First-principles data

RbAgH₂Cl₄ (space group I222) | r2SCAN+rVV10 shifted to the HSE06 gap | refractive index for 589 nm light polarised parallel to the a-axis: 1.80 | nb(589 nm): 1.73 | index of refraction along c at a wavelength of 589 nm: 1.66
Cd2(BO3)F (space group Pnma) | DFT (r2SCAN) | convex hull distance ΔE_hull: 0.0 meV atom⁻¹ | cohesive energy: 4.59 eV/atom | density: 5.80 g/cc
EuLuSi₄N₇ (space group P6₃mc) | DFT (r2SCAN) | convex hull distance ΔE_hull: 0.0 meV atom⁻¹ | cohesive energy: 6.00 eV/atom | density: 5.95 g/cc
YNi6Ga6 (space group Immm) | DFT (r2SCAN) | net spin moment: 0.0 Bohr magnetons per atom
Gd₃OSF₅ (space group Pm) | DFT (r2SCAN) | number of electrons in occupied 3p states per S atom: 4.8 | occupied S 3p band centre relative to the VBM: -0.86 eV | number of electrons in occupied 2p states per F atom: 5.5 | occupied F 2p band centre relative to the VBM: -4.58 eV
MoRhPd₂ (space group R3m) | DFT (r2SCAN) | number of electrons in occupied 4d states per Mo atom: 5.1 | EF-referenced center of mass of the occupied Mo 4d partial DOS: -2.95 eV | number of electrons in occupied 4d states per Rh atom: 8.1 | EF-referenced center of mass of the occupied Rh 4d partial DOS: -2.95 eV | number of electrons in occupied 4d states per Pd atom: 9.3 | EF-referenced center of mass of the occupied Pd 4d partial DOS: -2.88 eV
FeOsZn (space group P4/nmm) | DFT (r2SCAN) | logarithmic volume derivative of the magnetic moment: 0.62 | K: 165 GPa
C₁₁H₁₃BrO (space group P2₁) | r2SCAN+rVV10 | mh* (∥ b): 2.4 mₑ | a-axis hole effective mass: 3.6 mₑ
Cu5GeP (space group P4/mmm) | DFT (r2SCAN) | shear modulus G: 51.4 GPa | Young's modulus: 137 GPa | Poisson's ratio ν: 0.33 | density: 7.77 g/cc | K: 137 GPa | universal anisotropic index: 0.89
BaCaTiO₄ (space group P2₁/m) | DFT (r2SCAN) | me*: 0.71 mₑ
Hf₂TiPd (space group P4/mmm) | DFT (r2SCAN) | calculated band-gap energy: 0.0 eV
YCrTiO₆ (space group Cc) | r2SCAN+U | magnetic ordering (Curie) temperature: 37 K | mean-field critical temperature: 49 K | ΘCW: 49 K | magnon bandwidth W: 37 meV | spin-wave stiffness coefficient: 108 meV Å² | exchange stiffness: 0.41 pJ/m
MgNi₄Zn₅ (space group P4/mmm) | DFT (r2SCAN) | EFG tensor eigenvalue Vzz for Mg: 0.41 ×10²¹ V/m² | asymmetry parameter η of the Mg EFG tensor: 0.00 | magnitude of the Mg quadrupole coupling constant: 1.98 MHz | maximum magnesium nuclear quadrupole resonance (NQR) frequency: 0.593 MHz
Co₄Sn₅ (space group P2₁/m) | DFT (r2SCAN) | formation energy: 0.2 eV/atom
La₄Ge₃Si (space group Pmm2) | DFT (r2SCAN) | magnetisation μ0M: 0.001 T | spin polarisation at the Fermi level: 0.0 %
Rh₅Zn₂Sn (space group I4/mmm) | DFT (r2SCAN) | formation energy: -0.3 eV/atom
Y₃Ni₈Ir (space group R3̄m) | DFT (r2SCAN) | N(EF) including spin-orbit coupling: 0.75 per eV per atom | cohesive energy Ec including the spin-orbit interaction: 5.02 eV/atom
Na₂YBiS₄ (space group P2/m) | r2SCAN shifted to the HSE06 gap + SOC | long-wavelength index of refraction: 2.60 | ion-clamped dielectric constant: 6.74 | optical constant n at 589 nm: 2.91 | birefringence in the long-wavelength limit: 0.215 | Δn at 589 nm: 0.335 | optical absorption edge at 1 μm⁻¹ (direct transitions only): 2.41 eV
CrCo₅As (space group P4/mmm) | DFT (r2SCAN) | number of electrons in occupied 3d states per Cr atom: 5.0 | EF-referenced center of mass of the occupied Cr 3d partial DOS: -2.91 eV | number of electrons in occupied 3d states per Co atom: 7.8 | EF-referenced center of mass of the occupied Co 3d partial DOS: -2.38 eV | number of electrons in occupied 4s states per As atom: 1.6 | EF-referenced center of mass of the occupied As 4s partial DOS: -12.69 eV
Cs2AlPu3O12 (space group C2/m) | r2SCAN+U | EFG tensor eigenvalue Vzz for Cs: 1.20 ×10²¹ V/m² | asymmetry parameter η of the Cs EFG tensor: 0.26 | magnitude of the Cs quadrupole coupling constant: 0.099 MHz | maximum cesium nuclear quadrupole resonance (NQR) frequency: 0.021 MHz | EFG tensor eigenvalue Vzz for Al: -1.42 ×10²¹ V/m² | asymmetry parameter η of the Al EFG tensor: 0.01
LiBaAs₂ (space group Pnma) | r2SCAN+rVV10 | formation energy: -1.0 eV/atom
Ba₅Sr₄Mg₂ (space group Pbam) | DFT (r2SCAN) | Sr–Mg nearest-neighbor distance: 3.75 angstrom | Ba–Mg nearest-neighbor distance: 3.81 angstrom | Ba–Sr nearest-neighbor distance: 4.32 angstrom
VNi₆Sn (space group P4/mmm) | DFT (r2SCAN) | optical absorption per unit volume of a small spherical particle in water between 400 and 700 nm: 12 μm²/μm³ | optical absorption per unit volume of a small spherical particle in water between 700 and 1350 nm: 2.5 μm²/μm³
CaPt2Ge2 (space group C2/m) | DFT (r2SCAN) | real relative permittivity (n² − k²) at 633 nm: 3.4 | ε2 at 633 nm: 12